Simulation summary

According to a mean-field microkinetic model on RPBE//rev-vdW-DF2 (worse than guessing on published processes), plasma-free ALD of Ru on Ru(0001) with Ru(CH2=CHCH=CH2)(C6H5C2H5) dosed first and O2 second (doses: 10 Pa for 2 s then 100 Pa for 10 s, with 5 s purges, PhEt: ethylbenzene) (remark: this model missed its lab check; the precursor already loosens a ligand as it lands; the model has no sink for the precursor's carbon, so any that stays limits growth; no sign that the precursor is stable) has a highest temperature of the ALD window (scanned from 50 to 400 °C) of 400 °C.

According to a mean-field microkinetic model on rev-vdW-DF2 (worse than guessing on published processes), ABC-type thermal ALD of Rh on Rh(111) (A = CpRh(η4-butadiene), B = O3, C = H2) (doses: 10 Pa for 2 s then 100 Pa for 10 s then 100 Pa for 10 s, with 5 s purges) (remark: this model missed its lab check; the precursor already loosens a ligand as it lands; the model has no sink for the precursor's carbon, so any that stays limits growth; no sign that the precursor is stable; the precursor may go on decomposing, so the real window may end far lower; the film may be impure) has a highest temperature of the ALD window (scanned from 50 to 400 °C) of 400 °C.